DFT results

At the RPBE level, the Mo atom at the [11̄00]-axis symmetric tilt grain boundary on the (112̄3) plane of hcp Ru (one solute per 0.83 nm² of boundary area) (remark: the same calculation in r2SCAN missed its lab check) shows a solute binding energy at the most stable site relative to a substitutional site in bulk Ru, negative if bound of -0.30 eV.

At the PBEsol on rescaled r2SCAN geometries level, an isolated 1.23 nm thick (111) slab of cubic cobalt disilicide in Fm3̄m, #225 (atomic layers: 12, termination: Si on Co (both surfaces), as-cut outer layer spacing: 0.77 Å, adsorbate: N (ordered, top surface), coverage: 8.2 atoms/nm², temperature: 300 K, current direction: [101̄]) (remark: not checked against measurements) shows a G_ball/W (ΔE_F = -0.2 eV) of 10.7 G₀/nm, a G_ball/W (ΔE_F = -0.1 eV) of 10.9 G₀/nm, a G_ball/W (ΔE_F = +0.1 eV) of 10.2 G₀/nm and a G_ball/W (ΔE_F = +0.2 eV) of 9.07 G₀/nm.

At the r2SCAN+rVV10 level, zinc blende AlN doped with 16.7% La on the cation sites (σ = 0, single SQS configuration, Al₄₀La₈N₄₈) (remark: not checked against measurements) shows a ΔE vs. wurtzite (B4) of -53.9 meV per formula unit.

At the PBE0-D3(BJ)//ωB97X-D3(BJ) level, Co(CH₂CHCH₂)(CO)₃ + HCl → CoCl(CO)₃ + CH₃CHCH₂ (gas-phase protonolysis) (remark: the same calculation in ωB97M-V missed its lab check on transition metals' reaction enthalpies) shows a heat of reaction ΔH at 298 K of -63.5 kJ/mol.

According to HSE06 on r2SCAN geometries, an O atom (bonded to 2 In and 1 Ga; 3.68 Å from the defect) at an O vacancy (charge 0; the missing O was bonded to 2 In, 1 Ga and 1 Zn; nearest metals Ga at 1.7 Å, Zn at 1.7 Å, In at 2.5 Å, In at 3.0 Å and Ga at 3.5 Å) in amorphous In-Ga-Zn-O (In:Ga:Zn = 5:1:3) (remark: such values missed their lab check; a learned potential made the glass) has a ¹⁷O C_Q of 5.18 MHz.

According to PBEsol, wurtzite Al0.75Sc0.25N with Y on 16.7% of the cation sites ((0001) film at +3% biaxial strain, one quasi-random Al28Sc12Y8N48 cell) (remark: not checked against measurements) has an open-circuit LA velocity along c, v_L^D of 7.54 km/s.

At the transition-state theory on RPBE//r2SCAN+rVV10 level, the etch step (*O)SiF3 + CHF3(g) → *OCHF2 + SiF4(g) (CHF3 breaking the last Si-O back bond; once the site has reacted with 1 HF) on a-SiO₂ with 4.1 F atoms/nm² (four-coordinate Si site, Si-F = 1.56/1.57/1.57 Å and Si-O = 1.61 Å in the initial state, 1.61 Å bond dissociates, 1.45 nm² periodic cell) (remark: r2SCAN+rVV10 missed its lab check on barriers; one patch of a glass that a learned potential made; one site of one small amorphous model; the surface is metastable, as it has a lower form) shows a log base 10 of the number of barrier crossings per second per open site from the gas at 25 °C and 1 Torr of -53.9, a log base 10 of the number of barrier crossings per second per open site from the gas at 250 °C and 1 Torr of -30.4 and a log base 10 of the number of barrier crossings per second per open site from the gas at 600 °C and 1 Torr of -17.7.

At the r2SCAN-D4//PBE0-D3(BJ) level, the gas-phase reaction SiH3(NEt2) + HF → SiH2F(NEt2) + H2 (remark: not checked against measurements; the barrier from the reactants' complex may be much higher) shows a one-step barrier height in enthalpy at 298 K with respect to the free reactants of 75.6 kJ/mol.

According to HSE06 on r2SCAN geometries, an O atom (bonded to 1 In and 2 Ga at 1.85 to 2.15 Å) in amorphous In-Ga-Zn-O (In:Ga:Zn = 2:2:1) (pristine, quenched model 6) (remark: such values missed their lab check; a learned potential made the glass) has a ¹⁷O C_Q of 5.21 MHz.

At the r2SCAN level, the 14 O atoms (those within 4 Å of the defect) at an O vacancy (charge 0; the missing O was bonded to 3 In and 1 Ga; nearest metals Ga at 1.8 Å, In at 1.8 Å, In at 2.2 Å, In at 2.5 Å and Ga at 3.3 Å) in indium gallium oxide (amorphous, 1 In per 1 Ga) (remark: not checked against measurements; a learned potential made the glass) shows an average initial-state O 1s BE shift vs. the same atoms in the defect-free cell of 0.02 eV.

At the rev-vdW-DF2//r2SCAN+rVV10 level, the ligand transfer F* + SiCl2(CH3)2 → Cl* + SiFCl(CH3)2, which hands Cl to a top Hf atom (originally bonded to 6 F) on amorphous HfF₄ (lateral cell area of 1.39 nm²) (remark: r2SCAN+rVV10 missed its lab check on barriers; one site of one small amorphous model) shows an activation energy from the adsorbed state of 0.65 eV, a transition-state energy vs. reactants at infinite separation of 0.00 eV, a transition-state energy relative to the adsorbed products of 0.74 eV and an overall barrier including desorption (largest rise from any state to a later one) of 0.65 eV.

According to r2SCAN+rVV10, ZB AlN containing 25% zinc and 25% silicon (cation basis) (σ = 0, single SQS configuration, Al₂₄Zn₁₂Si₁₂N₄₈) has a volume/cation of 20.73 Å^3.

At the rev-vdW-DF2//r2SCAN+rVV10 level, the reaction [C2H5S]* + MoCl5 → Cl* + [C2H5S]MoCl4 at a full inhibitor layer of ethanethiol (bound by EtSH + OH* → C2H5S* + H2O; 4.5 per nm²), less one molecule per cell, on a-Al₂O₃ with an OH site density of 7.2 sites/nm² (lateral cell area: 1.11 nm²) (remark: not checked against measurements; from a constrained structure, not a true saddle; one patch of a glass that a learned potential made; the slab has a lower form) shows an E_TS − E(separated reactants) of -0.49 eV and an activation barrier from the adsorbed state of 0.80 eV.

At the r2SCAN+rVV10 level, SnCl4 adsorbed on bare anatase TiO2(101) (coverage 0.86 per nm², intact) shows a surface deformation energy of 0.86 eV, an adsorbate deformation energy of 1.08 eV, an E_int between the deformed adsorbate and surface of -3.54 eV, a change in nonlocal dispersion energy on adsorption of -0.53 eV, a ΔZPE_ads of 0.03 eV and a highest adsorbate harmonic frequency of 386 cm^-1.

According to rev-vdW-DF2 with HSE06 band edges, Ba on Ce's site in ceria (CeO2) in Fm-3m (with the pure elements as reservoirs) (remark: not checked against measurements) has a defect formation energy at mid-gap of 5.57 eV and a most stable charge state with the Fermi level at midgap of -2 e.

At the detailed balance with unit sticking on rev-vdW-DF2 level, SiCl₃N(CH₃)₂ on Si-terminated Mo₅Si₃(110) (remark: this method missed its lab check on binding energies) shows a log10 of the desorption rate constant in s⁻¹ at 200 °C of 11.9, a log10 of the desorption rate constant in s⁻¹ at 300 °C of 12.8 and a log10 of the desorption rate constant in s⁻¹ at 400 °C of 13.4.

According to PBEsol ΔSCF on r2SCAN+rVV10 geometries, a Cl atom (bonded to Si; accepting an H bond from O; one of 3 alike) of intact adsorbed SiCl4 on amorphous InGaZnO4 with 6.9 OH per nm² (coverage 0.86 per nm²) (remark: its lab check passed, but had no case like this; one small patch, and a learned potential made the glass; the surface is metastable, as it has a lower form; at best metastable, as a reacted form is lower) has a Cl 2p3/2 binding energy (referenced to the vacuum level of the adsorbate-free surface, calibrated to one measured line) of 203.68 eV.

According to PBEsol on HSE06 geometries, N on O's site in HfSiO4 in I41/amd (charge +3, spin 1, about C1 symmetry, nucleus: O with 1 Si at 1.63 Å and 2 Hf at 2.14 to 2.26 Å, 2.5 Å from the atom with the most spin) (remark: this charge is never the stable one; a lower, rearranged state exists) has an isotropic ¹⁷O hyperfine constant A_iso of -7.83 MHz, an anisotropic ¹⁷O hyperfine coupling constant b (A∥ = a + 2b) of -6.10 MHz, a ¹⁷O quadrupole coupling constant of -2.30 MHz and a Voronoi atomic spin population ρ of 0.072 electrons.

At the r2SCAN+rVV10 level, the reaction In (adatom) + Si (top layer) → In (top layer) + Si (adatom) (an adatom's exchange into the top layer) on clean Si(001)-2×1 at an in-plane strain of −3.0% (2.22 nm² slab cell) (remark: not checked against measurements) shows a net energy change on reaction, ΔE of 1.17 eV.

According to RPBE ΔSCF on r2SCAN+rVV10 geometries, a C atom (in C4O4W; bonded to O and W; one of 3 alike) of reacted W(CO)6 (split into C4O4W (on Ir and O) and 2 × CO (on Ir)) on Ir(111)-(2×2) with 0.25 ML of O in fcc sites (adsorption density 0.98 nm⁻²) (remark: its lab check passed, but had no case like this; other products may be lower) has an E_B(C 1s) (E_F = 0, calibrated to one experimental line) of 285.22 eV.

At the r2SCAN-D4//ωB97X-D3(BJ) level, the gas-phase dissociation SiMe2(OEt)2 → SiMe2(OEt) + OEt (remark: not checked against measurements; a structure keeps a stray imaginary mode) shows a BDE at 0 K of 4.81 eV.

According to ωB97M-V/C-PCM//B3LYP-D4, the Si-O bond-breaking step in wet etching of Hf silicate by aqueous HF (cluster model Si(OH)₃-OHf(OH)₃) (explicit solvation by 3 further H2O, 1 mol dm⁻³ etchant, by an associative mechanism) (remark: this method missed its lab check; includes the metal's uptake of water; the metal may hold too few waters; forms with a further bridge, which can be much lower, were left out) has a Gibbs free energy change from the separated reactants to the product complex at 25 °C of -57.8 kJ/mol.

At the ωB97M-V//r2SCAN+rVV10 level, the reaction O-H* + Mo(MeCp)(CO)2(NO) → O-Mo(CO)2(NO)* + MeCpH (Mo(MeCp)(CO)2(NO) = dicarbonyl(methylcyclopentadienyl)(nitrosyl)molybdenum) on hydroxylated monoclinic ZrO₂(1̄11) facet bearing 4.5 bridging OH groups per square nanometer (lateral cell area: 1.33 nm²) (remark: r2SCAN+rVV10 missed its lab check on barriers) shows an activation barrier from the adsorbed state of 1.60 eV and an E_TS − E(separated reactants) of 0.42 eV.

At the binary-encounter-Bethe (BEB) theory on Hartree-Fock orbitals with an ωB97M-V threshold level, gaseous CH2FCHF (name: 1,2-difluoroethyl radical) (remark: not checked against measurements) shows a peak position of the electron-impact ionization cross section of 102 eV.